Computed values

formula & space group & functional & result \\
\hline
cubic HfRhIrSn & F-43m & DFT-r2SCAN & plasma energy 2.16 eV; vF,rms 2.44 ×10⁵ m/s; resistivity–mean free path product (ρλ) 32.2 ×10⁻¹⁶ Ω m² \\
tetragonal ScZr2Cu & P4mm & DFT-r2SCAN & plasma energy 3.15 eV; vF,rms 3.19 ×10⁵ m/s; resistivity–mean free path product (ρλ) 16.9 ×10⁻¹⁶ Ω m²; minimum unscreened plasma frequency 2.84 eV; Drude plasma energy (maximum over directions) 3.29 eV; ρλ along the most favorable axis 15.3 ×10⁻¹⁶ Ω m² \\